DFT (r2SCAN) run on defect complex of an oxygen vacancy and an added hydrogen atom near the a-SiO2/a-InGaZnO4 heterointerface (model 2), at a depth of 0.5 Å in amorphous InGaZnO4 from interface 2 (remark: one site in one model; the defect moves or rebonds away from this site; a lower structure may be missing; the passivant doesn't stay bonded at the defect; includes a wider rearrangement of the stack; not checked against measurements) finished: binding energy Eb referenced to an isolated H atom, positive for a bound state, for the Fermi level at the valence band maximum of amorphous InGaZnO4 = 3.58 eV, hydrogen binding energy (positive when bound, relative to the free atom) for a midgap Fermi level in amorphous InGaZnO4 = 2.83 eV
DFT (r2SCAN) run on complex of a regular Si–Si bond and added H close to the Si(001)–SiO2 interface (structural model 2), Si side of interface 1, d = 1.9 Å (remark: one site in one model; the passivant doesn't stay bonded at the defect; the defect moves or rebonds away from this site; includes a wider rearrangement of the stack; not checked against measurements) finished: energy required to remove the H atom to a free neutral atom at fixed defect charge 0 = 1.59 eV